Calculated properties

- Y$_3$Mg$_3$AgZn$_2$ (P-62m, No. 189): r2SCAN meta-GGA minimum magnesium–silver bond distance d$_{min}$ 2.80 Å, minimum magnesium–zinc bond distance d$_{min}$ 2.91 Å, minimum yttrium–zinc bond distance d$_{min}$ 3.08 Å
- K$_2$(ClF$_4$)(HF$_2$) (P-1, No. 2): r2SCAN shifted to the HSE06 gap photon energy hν at the 1 per micron onset of direct absorption 5.93 eV, calculated optical absorption onset relative to E$_g$ 0.17 eV, photon energy hν at the 10 per micron onset of direct absorption 6.44 eV, direct absorption coefficient at 589 nm 0.00 per μm, ideal solar conversion efficiency of a 0.5 micron thick PV cell without phonon-assisted absorption 0.0 %
- potassium lead tribromide (Cmcm, No. 63): r2SCAN+rVV10 E$_{form}$ -1.43 eV per atom
- V$_4$Pd$_5$Pt$_4$ (I4/m, No. 87): r2SCAN meta-GGA minimum vanadium–platinum bond distance d$_{min}$ 2.65 Å, minimum vanadium–palladium bond distance d$_{min}$ 2.66 Å, d$_{NN}$(Pd–Pd) 2.71 Å
- RhPtZnAl (F-43m, No. 216): r2SCAN meta-GGA mean atomic volume 13.7 Å³/atom
- Pd$_4$AuIn (C2/m, No. 12): r2SCAN meta-GGA (remark: metallic, and in good metals electrons carry most of the heat) bulk-to-shear modulus ratio 3.70, longitudinal sound velocity v$_L$ 4.19 km s⁻¹, sound velocity v$_T$ (shear mode) 1.87 km s⁻¹, mean sound velocity v$_m$ 2.10 km s⁻¹, Debye temperature T$_D$ 249 K, minimum phonon thermal conductivity 0.69 W m⁻¹ K⁻¹
- BaPtBi (Imma): r2SCAN+rVV10 minimum platinum–bismuth bond distance d$_{min}$ 2.75 Å, d$_{NN}$(Pt–Pt) 2.75 Å, minimum barium–platinum bond distance d$_{min}$ 3.30 Å
- YAu$_2$Si (Cmcm, No. 63): r2SCAN meta-GGA crystal density 11.2 g/cm3
- ScMgPt$_2$Ga$_4$ (Amm2, No. 38): r2SCAN meta-GGA calculated band-gap energy (incl. SOC) 0.00 eV
- In2BiSe (I41/amd): r2SCAN+rVV10 absolute value of the nuclear quadrupole coupling constant of bismuth 45.2 MHz, highest Bi NQR frequency 7.53 MHz, main component V$_{zz}$ of the EFG tensor at Se 8.65 ×10²¹ V/m², EFG asymmetry (Se) 0.00
- Cs2SrVI6 (Fm-3m): r2SCAN+U+rVV10 energy separation to the next valence band of the same spin 0.02 eV
- CeInSn$_2$Br$_8$ (P2/m, No. 10): r2SCAN+U Ce spin moment magnitude (with SOC) 1.00 Bohr magnetons, total spin mag. moment incl. SO coupling 0.99 μB per formula unit
- C14H24N2O16S2 (P-1): r2SCAN+rVV10 number of 2p electrons per carbon atom in filled states 2.7, band center ε_2p − E$_{VBM}$ of occupied C states -5.03 eV, number of 1s electrons per hydrogen atom in filled states 0.5, band center ε_1s − E$_{VBM}$ of occupied H states -7.14 eV, number of 2p electrons per oxygen atom in filled states 4.8, band center ε_2p − E$_{VBM}$ of occupied O states -3.97 eV
- Ra$_2$YbAg$_5$S$_6$ (C2/m, No. 12): r2SCAN meta-GGA E$_{form}$ -1.14 eV per atom
- ordered Ge$_{0.5}$Si$_{0.5}$F$_3$ (Fmmm, No. 69): r2SCAN+rVV10 m$_h$* along a 0.56 m₀, hole mass along the b-axis 25 m₀
- SrP$_2$ (P2$_1$/m, No. 11): r2SCAN meta-GGA interband ε$_2$ averaged over 800–2500 nm 12